DFT results

| Formula | Symmetry | Theory | Remark | Excess enthalpy over a mechanical mixture of F-43m HgS and F-43m HgSe [meV atom⁻¹] |
|---|---|---|---|---|
| Hg4SeS3 | #215 | HSE06 | doubtful: it includes the strain energy of another functional's geometry | 4.831 |
| Hg2SeS | #115 | GGA-PBE | - | 4.969 |